perovskite SrTiO3:Zr (1 Zr_Ti per 4 f.u.), (111) film at -2% biaxial strain, space group P1, pseudocubic axes a ≤ b ≤ c, single domain at 0 K and fixed strain | r2SCAN+rVV10 with PBEsol's Born charges and ε∞ (remark: this method missed its lab check; for one orientation of the dopants; the cell is polar, so this may be a frozen ferroelectric's response; omits the quantum motion that keeps real SrTiO3 non-polar) | min. principal dielectric constant (static): 55.3 | second-largest principal static dielectric constant: 180 | max. principal static k-value: 332
dissociative attachment process e + As(O)H → O⁻ + AsH in the gas phase | PBE0-D3(BJ)//ωB97X-D3(BJ) (remark: not checked against measurements) | thermochemical threshold at 0 K: 3.04 eV
clean RuAl(110), surface Ru atom (bonded to 6 Al and 4 Ru, and to 2 C of the adsorbate; 0.1 Å above the adsorbate-free surface's top heavy atom; one of 2 alike) beside intact adsorbed pyrrole, at a coverage of 1.00/nm² | PBEsol ΔSCF on r2SCAN+rVV10 geometries (remark: its lab check passed, but had no case like this; its calibration, in a metal, may not carry over) | ruthenium 3d5/2 electron binding energy below the Fermi level after calibration against a single experimental peak: 278.92 eV
1L-SnTe in the SnS-type phase, +1% equibiaxial strain, relaxation seeded with a polar structure | HSE06 on r2SCAN+rVV10 geometries (remark: not checked against measurements) | valence band maximum relative to the vacuum above (at 0.80 of the way from Γ to X): -4.459 eV | conduction band minimum relative to the vacuum above (at 0.82 of the way from Γ to X): -3.268 eV
bare wurtzite ZnO(10-10), ordered monolayer of the thiol C4H10S (R-SH → RS* + H*, R = butyl, H* on a surface anion), 3.98 molecules/nm², 2 per cell | rev-vdW-DF2 (remark: this kind of calculation missed its lab check; such changes were mostly too negative) | vacuum level shift ΔE_vac on coating, excluding band bending: -0.70 eV
[SnF2(OH)4]²⁻ anion in water, octahedrally coordinated, singlet spin state | B3LYP-D4/C-PCM with no outer waters | highest vibrational wavenumber in the harmonic approximation: 3805 cm-1
gaseous SeI4⁺, doublet, rearranged, cation of: selenium tetraiodide | ωB97X-D3(BJ) | zero-point energy: 0.068 eV | highest normal-mode frequency (harmonic): 291 cm-1
clean Mo(110) surface, reaction Ru(tmm)(CO)3 → Ru(tmm)(CO)2* + CO* (Ru(tmm)(CO)3 = tricarbonyl(trimethylenemethane)ruthenium) at a full inhibitor layer of aniline (bound by aniline → C6H6N* + ½ H2; 2.6 per nm²), less one molecule per cell,, 1.54 nm² surface unit cell | rev-vdW-DF2//r2SCAN+rVV10 (remark: not checked against measurements) | ΔE_rxn (separated reactants → adsorbed products): -3.65 eV
amorphous In-Ga-Zn oxide (In:Ga:Zn = 1:3:2), In atom (with a share of the trapped electrons; neighbours O at 2.10, 2.10, 2.16, 2.43 and 2.59 Å; nearest metal Ga at 2.60 Å; 2.71 Å from the defect) at interstitial H (charge -1; as a hydroxyl; nearest metals Zn at 2.4 Å, In at 2.7 Å, Ga at 2.7 Å, Zn at 2.7 Å and In at 2.8 Å) | r²SCAN (remark: a learned potential made the glass; metals trap two of the electrons, and in HSE06 such forms are almost never as stable as charge +1; includes a lasting rearrangement of the glass) | gain ΔNs in sphere-integrated s-state occupation, referenced to the same atom in the defect-free system: 0.09
gaseous LaBr, name: lanthanum monobromide | ωB97M-V//ωB97X-D3(BJ) (remark: a ground state's spin is unsure; spin-contaminated) | ground-state multiplicity: 1
coherently strained Zn on Mg(0001) | RPBE (remark: the same calculation in r2SCAN+rVV10 missed its lab check on wetting) | film growth energy per atom for ML 1 with unstrained bulk metal as the reference (negative sign = wetting): 0.16 eV | ΔEf (ML 2) per atom vs. unstrained bulk metal: 0.10 eV | ΔEf (ML 3) per atom vs. unstrained bulk metal: 0.10 eV | change in surface energy on adding the first monolayer, relative to the bulk metal: 0.28 J/m2 | energy released per atom on forming the first monolayer from free gas-phase atoms (positive if exothermic): 0.59 eV | subsurface burial energy of the first monolayer, per atom (negative if burial is favored): -0.16 eV
the aqueous cleavage of the Si-N bond of Si(NH2)3-NHSiH3 (a cluster model of silicon nitride) by H2O2 (keeping its O-O bond), 3 further explicit waters, etchant at 1 mol/L, an alternative to the lowest path found, associative path | LC-ωPBE-D3(BJ)/SMD//B3LYP-D4 (remark: this method missed its lab check; ωB97M-V's Si-N barriers are far below those from measured etch rates) | free energy of activation ΔG_act (25 °C, max. rise from reactants or any prior minimum): 53.6 kJ/mol